Computed values

With r²SCAN+D3(BJ), we obtain for tetragonal Na2RuO2Cl4 (space group I4/mmm) a formation enthalpy of -1.30 eV atom⁻¹.
Calculations on In3AlAs2Sb2 (space group P3m1) with r2SCAN yield a formation enthalpy of -0.29 eV atom⁻¹.
With HSE06, we obtain for ZrMo2CN2 (space group Imm2) (remark: doubtful: it includes the strain energy of another functional's geometry) a formation enthalpy of -0.55 eV atom⁻¹.
Calculations on HgBe3Se3Te (space group P3m1) with r²SCAN+rVV10 yield a formation enthalpy of -0.54 eV atom⁻¹.